DFT results

At the r²SCAN level, a neutral Ca monovacancy in β-Ca$_{2}$SiO$_{4}$ [P2$_{1}$/c] (lattice site 4e, (x, y, z) = (0.3, 0.66, 0.57), at the Ca-rich chemical potential) shows an E$_{f}$ of 9.3 eV.
According to r2SCAN with HSE06 band edges, substitutional S on the P site in monoclinic PdP$_{2}$ [C2/c] (remark: further charges may be stable) has an ε(0/+) − E$_{v}$ of 0.99 eV and a donor ionization energy (0/+) of 0.01 eV.
According to r²SCAN, a disordered solid solution of V$_{3}$Si$_{0.5}$Sb$_{0.5}$ [Pm$\bar{3}$n] has a mixing energy per atom (ΔE$_{mix}$) of 11.2 meV/atom, an interaction parameter Ω of 0.178 eV per shared site, a total spin moment per atom of 0.00 μB/atom, a calculated density of 6.85 g/cm3 and a relative excess volume V^E/V$_{Vegard}$ of 0.4 %.
According to r²SCAN, the (100) face of tetragonal Ti$_{8}$PdZn$_{3}$ [P4/mmm] (terminated by Ti$_{4}$Zn$_{2}$ over Ti$_{4}$PdZn) has a vacuum work function of 3.4 eV.
At the HSE06 level, the (110) surface of Y3AlO6 [Cmc21] (ending in O over Y, O and Al, from the bulk band edges) shows a VBM depth below vacuum of 6.1 eV.
At the r2SCAN+rVV10 level, the (001) face of orthorhombic Ca$_{2}$SbF [Cmce] (terminated by Sb over Ca) shows a surface energy γ of 0.9 J/m^2.
According to r2SCAN with HSE06 band edges, Si on Se's site in Mg2SiSe4 [Pnma] (site 8d at 0.17 0.52 0.25, in the growth that favours it most) (remark: further charges may be stable) has a formation energy for E$_{F}$ in the middle of the band gap of 3.23 eV.
At the r²SCAN level, the (0001) face of hexagonal LiHg$_{3}$ [P6$_{3}$/mmc] (terminated by LiHg$_{3}$ over LiHg$_{3}$) shows a displacement of surface lithium atoms away from the middle of the slab of -0.08 angstrom and a displacement of surface mercury atoms away from the middle of the slab of 0.15 angstrom.